Simulation summary

At the GW (G0W0@PBE) level, hexagonal diamond Si (P63/mmc) (-1.2% uniaxial strain along [1-100]) shows a calculated lowest direct band-gap energy E<sub>dir</sub> of 1.647 eV. Experimentally, Si (Fd-3m) has a smallest direct gap of 3.35 eV (298 K, unstrained, E0' transition at zone centre).
At the r2SCAN level, LaNaTa<sub>2</sub>O<sub>7</sub> (#119) shows a calculated lowest direct band-gap energy E<sub>dir</sub> of 3.100 eV.